Calculated properties

1. SiMe3(NEt2) adsorbed on 4H-SiC(0001), with one OH on each top Si atom, coverage 1.02 × 10¹⁴ cm⁻², molecular state: r²SCAN+rVV10 (remark: an idealized termination) shortest nonbonded C···H distance between adsorbate C and surface H 2.54 Å
2. benzene adsorbed on α-cristobalite SiO2(101) with 4.9 single silanols per nm², coverage 0.61 × 10¹⁴ cm⁻², molecular state: r²SCAN+rVV10 shortest nonbonded C···H distance between adsorbate C and surface H 2.32 Å
3. 1,3-butadiene adsorbed on hydroxylated α-Al2O3(0001), with 15.3 bridging OH per nm², coverage 0.73 × 10¹⁴ cm⁻², molecular state: r²SCAN+rVV10 shortest nonbonded C···H distance between adsorbate C and surface H 2.37 Å
4. SiHMe3 adsorbed on Si(100)-(2×1), with one OH and one H on each dimer, and every OH on the same side of the row, coverage 0.85 × 10¹⁴ cm⁻², molecular state: r²SCAN+rVV10 shortest nonbonded C···H distance between adsorbate C and surface H 2.57 Å